Simulation summary

formula, space group, system, theory, remark, result
ZnInGaO4, R3m, "As on Ga's site, ordered model, neutral, 1e20 defects/cm³, averaged over directions", r2SCAN + T-matrix and Boltzmann transport, "this method missed its lab check; the real, disordered material conducts heat much less well; probably a little high, from the phonon mesh; rough, as an atom is too loosely held to be harmonic", relative reduction in κ_ph (300 K) 32 %; excess thermal resistivity at room temperature 19 m K/kW
4H-SiC, -, "interstitial hydrogen, 4H polytype, -1 charge state, defect concentration 1×10²⁰ cm⁻³, free-carrier scattering neglected, directionally averaged", PBEsol (partly with r2SCAN force constants) + T-matrix and Boltzmann transport, the same calculation in r2SCAN missed its lab check on dopants that give free carriers; the defect's scattering is probably a little low, relative reduction in κ_ph (300 K) 36 %; excess thermal resistivity at room temperature 1.3 m K/kW
ZB GaAs, -, "interstitial hydrogen, q = -1, defect density 1×10²⁰ cm⁻³, without phonon-carrier scattering", HSE06 (partly with r2SCAN force constants) + T-matrix and Boltzmann transport, "the same calculation in r2SCAN missed its lab check on dopants that give free carriers; the defect's scattering is probably a little low; from a small supercell, whose images affect the defect strongly", relative reduction in κ_ph (300 K) 45 %; excess thermal resistivity at room temperature 17 m K/kW
monoclinic Ga₂O₃, -, "lithium substitutional on gallium, Ga_tet site, -2 charge state, n_def = 1×10²⁰ cm⁻³, scattering by free carriers not included, isotropic average", PBEsol (partly with r2SCAN force constants) + T-matrix and Boltzmann transport, "the same calculation in r2SCAN missed its lab check on dopants that give free carriers; the defect's scattering is probably a little low; the change in the bonds probably reaches beyond the atoms calculated; probably a little high, from the phonon mesh", relative reduction in κ_ph (300 K) 12 %; excess thermal resistivity at room temperature 7.9 m K/kW
diamond cubic Si, "Fd3̄m, #227", "interstitial aluminum, q = +1, defect density 1×10²⁰ cm⁻³, without phonon-carrier scattering", HSE06 (partly with r2SCAN force constants) + T-matrix and Boltzmann transport, "the same calculation in r2SCAN missed its lab check on dopants that give free carriers; from a small supercell, whose images affect the defect strongly", relative reduction in κ_ph (300 K) 36 %; excess thermal resistivity at room temperature 3.2 m K/kW
periclase (MgO), -, "interstitial phosphorus, q = +3, defect density 1×10²⁰ cm⁻³, without phonon-carrier scattering", PBEsol (partly with r2SCAN force constants) + T-matrix and Boltzmann transport, the same calculation in r2SCAN missed its lab check on dopants that give free carriers; the defect's scattering is probably a little low, relative reduction in κ_ph (300 K) 45 %; excess thermal resistivity at room temperature 15 m K/kW
β-Si3N4, P63/m, "Sb on Si's site, charge +1, no free-carrier scattering, 1e20 defects/cm³, averaged over directions", PBEsol (partly with r2SCAN force constants) + T-matrix and Boltzmann transport, the same calculation in r2SCAN missed its lab check on dopants that give free carriers; the defect's scattering is probably a little low; may not be converged in the phonon mesh; this method makes the pure crystal's conductivity far too high; a defect's relative effect may be much too large, relative reduction in κ_ph (300 K) 63 %
wurtzite AlN, "P6₃mc, #186", "magnesium substitutional on aluminum, defect charge -1, conc. 1E20 cm-3, w/o free-carrier scattering, directional avg.", r2SCAN + T-matrix and Boltzmann transport, this method missed its lab check on dopants that give free carriers; the defect's scattering is probably a little low, relative reduction in κ_ph (300 K) 19 %; excess thermal resistivity at room temperature 0.69 m K/kW
BN, F-43m, "interstitial Si, neutral, 1e20 defects/cm³", HSE06 (partly with r2SCAN force constants) + T-matrix and Boltzmann transport, "the same calculation in r2SCAN missed its lab check; from a small supercell, whose images affect the defect strongly", relative reduction in κ_ph (300 K) 73 %; excess thermal resistivity at room temperature 3.0 m K/kW
B4 ZnO, -, "vanadium substitutional on zinc, defect charge +3, conc. 1E20 cm-3, w/o free-carrier scattering, directional avg.", HSE06 (partly with r2SCAN force constants) + T-matrix and Boltzmann transport, the same calculation in r2SCAN missed its lab check on dopants that give free carriers; the defect's scattering is probably a little low, relative reduction in κ_ph (300 K) 49 %; excess thermal resistivity at room temperature 18 m K/kW
zinc-blende GeSi, "F4̄3m, #216", "interstitial hydrogen, ordered host, 1×10²⁰ defects per cm³ in charge state -1, excluding free-carrier scattering", PBEsol (partly with r2SCAN force constants) + T-matrix and Boltzmann transport, "the same calculation in r2SCAN missed its lab check on dopants that give free carriers; from a small supercell, whose images affect the defect strongly; the real, disordered material conducts heat much less well", relative reduction in κ_ph (300 K) 36 %; excess thermal resistivity at room temperature 5.3 m K/kW
α-Al₂O₃, -, "erbium substitutional on aluminum, defect charge q = 0, n_def = 1 × 10^20 cm^-3, orientation-averaged", r2SCAN + T-matrix and Boltzmann transport, this method missed its lab check; may not be converged in the phonon mesh, relative reduction in κ_ph (300 K) 34 %; excess thermal resistivity at room temperature 13 m K/kW
rutile SnO₂, "P4₂/mnm, #136", "hafnium substitutional on tin, defect charge q = 0, n_def = 1 × 10^20 cm^-3, orientation-averaged", HSE06 (partly with r2SCAN force constants) + T-matrix and Boltzmann transport, the same calculation in r2SCAN missed its lab check, relative reduction in κ_ph (300 K) 18 %; excess thermal resistivity at room temperature 4.6 m K/kW
diamond-cubic Ge, Fd-3m, "Sn on Ge's site, neutral, 1e20 defects/cm³", HSE06 (partly with r2SCAN force constants) + T-matrix and Boltzmann transport, the same calculation in r2SCAN missed its lab check, relative reduction in κ_ph (300 K) 20 %; excess thermal resistivity at room temperature 3.7 m K/kW
bixbyite In₂O₃, -, "chlorine substitutional on oxygen, q = +1, defect density 1×10²⁰ cm⁻³, without phonon-carrier scattering", r2SCAN + T-matrix and Boltzmann transport, this method missed its lab check on dopants that give free carriers; the defect's scattering is probably a little low, relative reduction in κ_ph (300 K) 11 %; excess thermal resistivity at room temperature 8.8 m K/kW
wurtzite BeO, "P6₃mc, #186", "O vacancy, defect charge +2, conc. 1E20 cm-3, w/o free-carrier scattering, directional avg.", HSE06 (partly with r2SCAN force constants) + T-matrix and Boltzmann transport, the same calculation in r2SCAN missed its lab check on dopants that give free carriers; the defect's scattering is probably a little low; a lower structure may have been missed; this charge state may not be the stable one, relative reduction in κ_ph (300 K) 56 %; excess thermal resistivity at room temperature 3.3 m K/kW
C, Fd-3m, "Cd on C's site, charge -2, no free-carrier scattering, 1e20 defects/cm³", HSE06 (partly with r2SCAN force constants) + T-matrix and Boltzmann transport, "the same calculation in r2SCAN missed its lab check on dopants that give free carriers; from a small supercell, whose images affect the defect strongly", relative reduction in κ_ph (300 K) 81 %; excess thermal resistivity at room temperature 1.6 m K/kW